Computed values

[HISS] In on Hf's site near the interface of amorphous HfO2 on amorphous In2O3, 1.3 Å into the amorphous HfO2 from interface 1, at a site bonded to 6 O (remark: one site in one model; involves a charge at which the stack's own anions bond to each other; not converged with the cell's size; the same calculation in HSE06 missed its lab check): thermodynamic charge-state transition energy (+1/-1) measured from the valence band top of amorphous In2O3 = 2.10 eV